First-principles data

orthorhombic Gd3Si2O8Br in Ima2 was studied in a search for hops corrected in HSE06 (with a learned potential, which alone relaxed some or all structures), where its HSE06-calculated migration energy E_m for 3D diffusion of H_i equals 2.26 eV. Within a search for hops corrected in HSE06 (with a learned potential, which alone relaxed some or all structures), scheelite-type MoBaO4 in I41/a (ion: H, by: interstitial, directions: 3) is found to have a HSE06-calculated migration energy E_m for 3D diffusion of H_i of 0.45 eV. Within a search for hops corrected in HSE06 (with a learned potential, which alone relaxed some or all structures), tetragonal Sc2Nd2BaO7 in P42/mnm (remark: here with no correction for the supercell's size) is found to have a HSE06-calculated migration energy E_m for 3D diffusion of H_i of 1.05 eV. Within HSE06 (on a learned potential's structures, which DFT didn't relax again where its forces were small, with any size correction from that potential's own relaxations, and in HSE06's lattice), rhombohedral Nd2O3 in R-3c (ion: H, by: interstitial, directions: 3) is found to have a HSE06-calculated migration energy E_m for 3D diffusion of H_i of 0.53 eV. tetragonal Ti2Pr2O5S2 in I4/mmm was studied in a search for hops corrected in HSE06 (with a learned potential, which alone relaxed some or all structures), where its HSE06-calculated migration energy E_m for 3D diffusion of H_i equals 1.1 eV. double perovskite Ba2ScTaO6 in Fm-3m (ion: H, by: interstitial, directions: 3) was studied in HSE06 (on a learned potential's structures, which DFT didn't relax again where its forces were small, with any size correction from that potential's own relaxations, and in HSE06's lattice), where its HSE06-calculated migration energy E_m for 3D diffusion of H_i equals 0.50 eV. Within a search for hops corrected in HSE06 (with a learned potential, which alone relaxed some or all structures), alpha-quartz GeO2 (ion: H, by: interstitial, directions: 3) is found to have a HSE06-calculated migration energy E_m for 3D diffusion of H_i of 0.25 eV. Within HSE06 (on a learned potential's structures, which DFT didn't relax again where its forces were small, with any size correction from that potential's own relaxations, and in HSE06's lattice), cubic Ti2Ho2O7 in Fd-3m (ion: H, by: interstitial, directions: 3) is found to have a HSE06-calculated migration energy E_m for 3D diffusion of H_i of 0.45 eV.